{"compound": "Mg4Ag5Ga2", "space_group": "P2/m", "method": "DFT-r2SCAN", "C_abs/V of a small sphere in water (400–700 nm) [μm²/μm³]": 9.8, "C_abs/V of a small sphere in water (700–1350 nm) [μm²/μm³]": 2.8}
{"compound": "MnFe2Sn3", "space_group": "Cmmm", "system": "119Sn Mössbauer spectrum", "method": "DFT-r2SCAN", "⟨δ⟩ relative to CaSnO₃ or SnO₂ [mm/s]": 1.89}
{"compound": "tetragonal Hf₂TiCu", "space_group": "P4/mmm", "method": "DFT-r2SCAN", "abs(CQ) for Ti [MHz]": 3.70, "Ti NQR frequency ν_NQR (highest line) [MHz]": 0.793, "Vzz(Cu) [×10²¹ V/m²]": -2.66, "η of the EFG at Cu": 0.00, "abs(CQ) for Cu [MHz]": 14.1, "Cu NQR frequency ν_NQR (highest line) [MHz]": 7.06}
{"compound": "tetragonal La₂NiCu₃Sb₄", "space_group": "P4̄m2", "method": "DFT-r2SCAN", "mean Bader effective charge QB of La [e]": 1.55, "mean Bader effective charge QB of Ni [e]": -0.37, "mean Bader effective charge QB of Cu [e]": -0.19, "mean Bader effective charge QB of Sb [e]": -0.54}
{"compound": "monoclinic Ni₄Ge₃Si", "space_group": "P2₁/m", "method": "DFT-r2SCAN", "second-order elastic constant C44 [GPa]": 87.3, "second-order elastic constant C55 [GPa]": 122, "second-order elastic constant C66 [GPa]": 122, "second-order elastic constant C15 [GPa]": 4.7, "second-order elastic constant C25 [GPa]": -0.6, "second-order elastic constant C35 [GPa]": -6.9}
{"compound": "monoclinic MnPdCu₄", "space_group": "C2/m", "method": "DFT-r2SCAN", "abs(CQ) for Pd [MHz]": 60.7, "Pd NQR frequency ν_NQR (highest line) [MHz]": 17.1}
{"compound": "orthorhombic CaIrZnGa", "space_group": "Cmc2₁", "method": "DFT-r2SCAN", "remark": "metallic, and in good metals electrons carry most of the heat", "bulk modulus divided by modulus of rigidity": 2.15, "longitudinal speed of sound [km/s]": 3.49, "transverse wave speed cT [km/s]": 1.87, "mean acoustic wave velocity [km/s]": 2.09, "Debye temperature θD [K]": 233, "lower limit of lattice thermal conductivity [W m⁻¹ K⁻¹]": 0.56}
{"compound": "orthorhombic KHgOCl", "space_group": "Pmma", "method": "r²SCAN+rVV10", "calculated minimum direct energy gap [eV]": 2.90, "calculated fundamental gap including spin–orbit effects [eV]": 2.87}
{"compound": "Li3RhPa2Se6", "space_group": "C2/m", "method": "DFT-HSE06", "largest magnitude of the magnetisation integrated over one Pa-centred atomic sphere [Bohr magnetons]": 0.90}
{"compound": "Ag3BiCl7", "space_group": "Cm", "method": "r²SCAN+rVV10", "nearest-neighbour Ag–Cl distance [angstrom]": 2.48, "nearest-neighbour Bi–Cl distance [angstrom]": 2.78}
{"compound": "orthorhombic Sc₄Sb₃P", "space_group": "Cmmm", "method": "DFT-r2SCAN", "bare conduction-electron plasma energy Ep [eV]": 2.49, "unscreened plasma energy (minimum over polarisation directions) [eV]": 2.33, "lowest-energy plasmon [eV]": 15.98, "solar absorptance of an opaque sample [%]": 56, "T_lum (film thickness 10 nm) [%]": 34, "spectral extent of optical hyperbolicity [eV]": 0.00}
{"compound": "hexagonal Nb₂AuC", "space_group": "P6₃/mmc", "method": "DFT-r2SCAN", "calculated energy band gap [eV]": 0.0}